First-principles data

- low quartz (SiO$_2$), $\mathrm{C_{O}}$ center, charge 0, spin 1, about C1 symmetry, nucleus: O with 2 Si at 1.61 Å, 3.3 Å from the atom with the most spin: DD-PBE0 on HSE06 geometries a$_{iso}$(¹⁷O) -2.67 MHz, A$_{dip}$(¹⁷O) (A∥ = A$_{iso}$ + 2A_dip) -0.75 MHz, ¹⁷O quadrupole coupling constant -5.54 MHz, net spin within the atom's Voronoi cell 0.012 electrons
- pyridine adsorbed on chlorinated monoclinic HfO2(-111), with 2.3 terminal Cl and 6.9 bridging Cl per nm², coverage 0.76 per nm², intact: rev-vdW-DF2//r2SCAN+rVV10 (remark: not checked against measurements) adsorption energy (negative if bound) -0.42 eV
- interstitial chromium within the layer of free-standing single-layer 2H-WSe$_2$: r2SCAN+rVV10 (remark: the same atoms are lower as another defect; not checked against measurements) formation energy for charge state q = 0, with μ_Cr from body-centered cubic Cr 4.09 eV
- surface reaction CH$_3$CH(CH$_2$)NC(CH$_3$)NC(CH$_2$)CH$_3$_ads → CH$_3$C(CH$_2$)NC(CH$_3$)N_ads + CH$_3$CHCH$_2$_ads over Cu(111): rev-vdW-DF2 stretched N-C bond length in the TS geometry (bond breaking) 2.10 Å, abs(ν$_{imag}$) at the TS, rigid slab 389 cm-1, net Bader charge on the adsorbate in the activated complex -0.81 e, ΔZPE‡ (forward) -0.09 eV
- zinc-blende Ge$_{0.5}$Si$_{0.5}$, $\mathrm{Ta_{i}}$ center: G0W0 from r2SCAN + r2SCAN relaxation energies (remark: a lower state may be missing; spin-orbit coupling matters here, and is left out; less sure for a partly filled d or f shell; not converged with the cell's size; not checked against measurements) ε(+1/0) − E$_v$ 0.58 eV
- (2×1)-reconstructed Si(100) surface with each dimer atom capped by one Cl, surface Cl atom (bonded to Hf of the adsorbate; 3.2 Å above the adsorbate-free surface's top heavy atom) beside reacted HfI4 (split into ClHfI3 (with Cl from the slab, with no bond to the surface) and I (on Si)), coverage 0.85 per nm²: r2SCAN ΔSCF on r2SCAN+rVV10 geometries (remark: its lab check passed, but had no case like this; other products may be lower) E$_B$(Cl 2p3/2) (adsorbate-free surface E$_{vac}$ = 0, calibrated to one experimental line) 204.78 eV
- lone Al atom on free-standing graphene with a six-atom hole made by deleting a single ring: RPBE on r2SCAN+rVV10 geometries (remark: the same calculation in r2SCAN+rVV10 missed its lab check) binding energy at the global-minimum site with respect to the free atom, positive if bound 6.26 eV, most favorable site energy, adatom on the perfect sheet as reference -5.61 eV
- β-Si$_3$N$_4$, $\mathrm{C_{N}}$ center, charge 0, spin 1/2, on the N site with 3 Si at a mean 1.73 Å, about C3h symmetry: DD-PBE0 on HSE06 geometries total carbon spin population 0.73 electrons, total nitrogen spin population 0.21 electrons, total silicon spin population 0.06 electrons
- aqueous Si(OSiH$_3$)$_2$(OCH$_3$)-OSiH$_3$ + OH⁻ reaction (Si–O cleavage, SiO$_2$ cluster model), 3 further explicit waters, etchant at 1 mol/L, associative path: ωB97M-V/SMD//B3LYP-D4 (remark: this method missed its lab check) relative electronic energy of the pre-reactive complex (separated reactants set to zero) -32.2 kJ mol⁻¹, electronic energy of the Si–O bond-forming first transition state with respect to the separated reactants -26.5 kJ mol⁻¹, E$_{el}$(adduct intermediate) − E$_{el}$(separated reactants) -95.5 kJ mol⁻¹, relative electronic energy of TS2 (Si-O scission, separated reactants as zero) -57.1 kJ mol⁻¹, E$_{el}$(product complex) − E$_{el}$(separated reactants) -86.4 kJ mol⁻¹
- dissociation of adsorbed AlHF$_2$ into adsorbed AlHF and F on Mo(110): optB88-vdW//rev-vdW-DF2 (remark: the same calculation in rev-vdW-DF2 missed its lab check; a bond is so stretched that an adsorbate may be little more than its pieces) energy barrier for the surface reaction from the adsorbed initial state 0.60 eV
- amorphous InGaZnO4 (cooled at 270 K/ps), In atom (with a share of the trapped electrons; neighbours O at 2.12, 2.15, 2.30 and 2.31 Å; nearest metal Zn at 2.66 Å; 1.88 Å from the defect) at an O vacancy holding one H (charge -1; as H on metal; the missing O was bonded to 2 In, 1 Ga and 1 Zn; nearest metals In at 1.9 Å, Ga at 1.9 Å, Zn at 2.0 Å, In at 2.7 Å and Ga at 3.6 Å): HSE06 on r2SCAN geometries (remark: such values missed their lab check, which had only other elements; a learned potential made the glass; it may ionize in a larger cell; metals trap two of the electrons, and in HSE06 such forms are almost never as stable as charge +1) ¹¹⁵In quadrupole coupling C_Q (eQV_zz/h) -389 MHz, asymmetry parameter η of the electric field gradient tensor 0.39
- the gas-phase dissociative ionization e⁻ + WCpH → WCp⁺ + H + 2 e⁻: CCSD(T)//ωB97X-D3(BJ) (remark: not checked against measurements; a ground state's spin is unsure) thermodynamic energy threshold E$_{thr}$ at 0 K 9.84 eV
- ordered Hf$_{0.5}$Zr$_{0.5}$O$_2$ (P$\bar{1}$, triclinic), $\mathrm{Sb_{Hf}}$ center, an ordered alloy: HSE06 hybrid DFT (remark: the host's gap may be too narrow; this method missed its lab check) ε(+1/-1) − E$_v$ 3.20 eV, E$_c$ − ε(+1/-1) 2.25 eV
- TiO$_2$ in its rutile form, (101) film at +3% biaxial strain, space group P1, the ideal rutile cell's axes, single domain at 0 K and fixed strain: DFT (PBEsol) (remark: the same calculation in r2SCAN+rVV10 missed its lab check; the field probably drives it into or near another form; r2SCAN+rVV10 missed a lab check of how strain shifts anatase's soft mode; undoped rutile TiO2 comes out much too soft) P$_{ind}$ normal to the film (E = 1 MV/cm, softer sense) 37.29 μC/cm², capacitive energy density at 1 MV/cm (E ⊥ film plane, softer bias direction) 19.99 J/cm³
- amorphous SiCN:H with a hydrogen content of 21 at.% (simulation cell Si$_{46}$N$_{32}$C$_{26}$H$_{28}$), one NO molecule, at one cell's bottleneck, in a ring of 11 Si, 7 C and 4 N atoms, centred 1.89 Å from the nearest atom of the undisturbed glass, closest contact O to H 2.05 Å: r2SCAN+rVV10 (remark: not checked against measurements; the glass is a bond-switching model; the search can miss sites where the gas takes an electron or reacts; for the intact gas, which may also react with the glass) bottleneck energy of the easiest permeation path through the glass, relative to the permeant in vacuum 0.29 eV, diffusion activation energy E$_D$ (maximum along the most favourable pathway through the glass, measured from the most stable site) 0.65 eV, zero-point energy correction to the permeation barrier 0.03 eV
- non-crystalline In–Ga–Zn oxide with [In]:[Ga]:[Zn] = 1:4:1, In atom (neighbours O at 2.00, 2.03, 2.08, 2.36 and 2.45 Å; nearest metal Ga at 3.01 Å; 4.17 Å from the defect) at interstitial H (charge 0; as H on metal; nearest metals Zn at 1.7 Å, Zn at 1.8 Å, Ga at 2.9 Å, Ga at 3.0 Å and In at 3.1 Å): LAK on r2SCAN geometries (remark: a learned potential made the glass; the structure isn't a minimum in HSE06; the isotropic part lacks core polarization; this form is never the stable one in HSE06) isotropic part of the ¹¹⁵In hyperfine tensor -29.4 MHz, weakest principal hyperfine coupling to the indium-115 nucleus -27.5 MHz, intermediate-magnitude principal value of the ¹¹⁵In hyperfine tensor -30.0 MHz, strongest principal hyperfine coupling to the indium-115 nucleus -30.8 MHz
- O vacancy near the amorphous SiO$_2$/amorphous InGaZnO$_4$ interface (model 2), 3.0 Å into the amorphous SiO2 from interface 2, at a site bonded to 2 Si: HSE06 hybrid DFT (remark: one site in one model; a metastable level; a nearby site is lower; a lower state of another sort isn't counted; this method missed its lab check; includes rebonding) energy of the vertical 0 → +1 charge transition level measured from the valence band edge of amorphous InGaZnO$_4$ 0.10 eV, lattice relaxation energy following the vertical 0 → +1 transition 1.81 eV, mass-weighted displacement ΔQ between charge states +1 and 0 14.4 amu^½ Å
- Ga$_2$O$_3$ with an amorphous structure, O atom (bonded to 3 Ga; 2.50 Å from the defect) at interstitial H (charge -1; as H on metal; nearest metals Ga at 1.6 Å, Ga at 2.2 Å, Ga at 2.5 Å, Ga at 2.6 Å and Ga at 3.2 Å): r2SCAN meta-GGA (remark: such values missed their lab check; a learned potential made the glass; usually not the lowest form at this charge; includes a lasting rearrangement of the glass) oxygen-17 quadrupolar coupling C_Q 5.89 MHz, asymmetry parameter η of the electric field gradient tensor 0.08
- amorphous oxide of In and Ga in the atomic ratio 1:1, In atom (with a share of the trapped electrons; neighbours O at 2.18, 2.22, 2.34, 2.35 and 2.51 Å; nearest metal Ga at 3.11 Å; 2.2 Å from the defect) at an O vacancy holding one H (charge -1; as H on metal; the missing O was bonded to 1 In and 2 Ga; nearest metals Ga at 1.9 Å, Ga at 2.0 Å, In at 2.2 Å, In at 3.1 Å and Ga at 3.2 Å): LAK on r2SCAN geometries (remark: such values missed their lab check, which had only other elements; a learned potential made the glass; it may ionize in a larger cell; metals trap two of the electrons, and in HSE06 such forms are almost never as stable as charge +1) ¹¹⁵In quadrupole coupling C_Q (eQV_zz/h) -198 MHz, asymmetry parameter η of the electric field gradient tensor 0.21
- amorphous oxide of In and Zn in the atomic ratio 1:3, O atom (of a hydroxyl; neighbours Zn at 2.16 Å (which has 4 O), In at 2.25 Å (5 O), Zn at 2.26 Å (5 O); H at 0.974 Å; 0.97 Å from the defect) at interstitial H (charge +1; as a hydroxyl; nearest metals Zn at 2.2 Å, Zn at 2.3 Å, In at 2.7 Å, In at 2.8 Å and Zn at 2.9 Å): HSE06 on r2SCAN geometries (remark: such values missed their lab check; a learned potential made the glass) oxygen-17 quadrupolar coupling C_Q -5.54 MHz, asymmetry parameter η of the electric field gradient tensor 0.26
- gas-phase ligand exchange Ir(acac)(cod) + Si2H6 → IrH(cod) + CH3C(O)CHC(CH3)OSiH2SiH3, acac: acetylacetonate, cod: 1,5-cyclooctadiene: transition-state theory with Eckart tunneling on ωB97M-V//ωB97X-D3(BJ) (remark: not checked against measurements) log10 of the per-collision reaction probability at 100 °C in the high-pressure limit -20.2, log10 of the per-collision reaction probability at 200 °C in the high-pressure limit -15.5, log10 of the per-collision reaction probability at 300 °C in the high-pressure limit -13.0, log10 of the per-collision reaction probability at 400 °C in the high-pressure limit -11.8
- 4H-SiC, $\mathrm{W_{Si}}$ center, 4H polytype, quasi-cubic (k) Si site, charge +2, no free-carrier scattering, 1e20 defects/cm³, averaged over directions: PBEsol (partly with r2SCAN force constants) + T-matrix and Boltzmann transport (remark: the same calculation in r2SCAN missed its lab check on dopants that give free carriers; the defect's scattering is probably a little low; from a small supercell, whose images affect the defect strongly) lattice thermal conductivity suppression (1 − κ$_L$/κ$_L$,0) at 300 K 72 %, Δ(1/κ) at 300 K 6.1 m K/kW
- TiN (Fm$\bar{3}$m, cubic), freestanding 4.02 nm (100) film, 19 atomic layers: RPBE on rescaled r2SCAN geometries density of states at the Fermi level 0.437 states/(eV atom)
- beta-RuP$_4$: rev-vdW-DF2 (remark: not checked against measurements) free energy of formation from the elements (solid Ru + black phosphorus) at 200 °C, harmonic approximation -0.437 eV per atom, free energy of formation from the elements (solid Ru + black phosphorus) at 300 °C, harmonic approximation -0.431 eV per atom, free energy of formation from the elements (solid Ru + black phosphorus) at 400 °C, harmonic approximation -0.425 eV per atom